Computed values

Q: What does r2SCAN meta-GGA give for substitutional P on the S site in a sheet of TaS$_2$ (substituted fraction x = 1/24)?
A: The vacuum work function is 6.07 eV.